Computed values

When an orthorhombic (Pca2_1) Hf0.5Zr0.5O2(001) ferroelectric capacitor with W(110) electrodes at zero bias (8 cation planes thick, ordered alloy, bcc W strained to fit the film, abrupt single-domain model, polarization counted from cubic fluorite, with Ta in place of the metal of the electrode's first plane at its top interface, polarized toward the top interface, at the interface that the polarization points away from) is calculated with r²SCAN+rVV10 (remark: not checked against measurements), the number of contacts per unit area between film Hf and electrode W atoms is 15.1 per nm², the minimum Hf(film)–W(electrode) interatomic distance d_min is 2.94 Å and the ⟨d⟩ of Hf(film)–W(electrode) contacts is 3.51 Å.